Calculated properties

Q: What does PET-OMAD-S (machine-learned potential) give for PbMgSe2 (P63mc)?
A: The cell volume per atom is 31.7 Å³ per atom.